Computed values

Task: estimate the optB86b-vdW result for MgScRhPd(110) surface (F-43m) (slab thickness = 8.9 Å).
Answer: vacuum work function 4.19 eV

Task: estimate the SCAN+rVV10 result for MgLa2(001) surface (Cmcm) (slab thickness = 11.4 Å) (remark: doubtful: the cells may differ in a second way, such as a distortion that only some of them made, so their differences needn't come from the stated change).
Answer: vacuum work function 3.24 eV

Task: estimate the r²SCAN+SOC result for V3Mo4(100) surface (I4/mmm) (slab thickness = 4.6 Å).
Answer: vacuum work function 3.96 eV

Task: estimate the BLYP result for Heusler Ni2CuSb(110) surface (slab thickness = 10.4 Å).
Answer: vacuum work function 4.10 eV

Task: estimate the DFT (PBEsol) result for HfPd4In3(100) surface (I4/mmm) (slab thickness = 6.9 Å).
Answer: vacuum work function 4.45 eV

Task: estimate the HSE12 result for the (100) surface of LaYSbO2 (I4mm) (5.9 Å film).
Answer: vacuum work function 3.03 eV

Q: What does DFT (r2SCAN) give for ZrAgAl(11-20) surface (P-6m2) (slab thickness = 6.7 Å)?
A: The vacuum work function is 4.24 eV.

Task: estimate the DFT (LDA) result for a (11-20) surface slab of PbTe (roughly 11 Å in thickness, outermost Pb sites occupied by Ge).
Answer: vacuum work function 4.79 eV